amorphous InGaZnO4, O atom (bonded to 1 In, 1 Ga and 2 Zn; 2.85 Å from the defect) at interstitial H (charge -1; as H on metal; nearest metals Ga at 1.6 Å, Zn at 1.8 Å, Zn at 2.9 Å, Zn at 3.2 Å and Zn at 3.3 Å) by r2SCAN meta-GGA (remark: not checked against measurements; a learned potential made the glass; the structure isn't a minimum in HSE06; usually not the lowest form at this charge; without the cell's charged background, about 0.2 eV higher per unit of positive charge; with the core hole its sign may differ) => initial-state contribution to the O 1s binding energy shift from the average over O atoms in the defect-free film 0.05 eV, O 1s BE shift (initial state only, same atom, defective minus pristine) 0.01 eV